First-principles data

crystal	symmetry	system	theory	calculated Eg [eV]
Bi3AsSe6	-	atomically thin sheet	PBE0@PBE	1.75
HfNb2O6	C2	on the lattice of HfTi2O6	rev-vdW-DF2	0.00
H4MgCdO4	-	sheet, +2% biaxial strain in its plane	HSE06@PBE	4.22
scandium chloride	R-3	ε_biax = +1.5% in the (0001) plane	PBE+D3(BJ)	3.67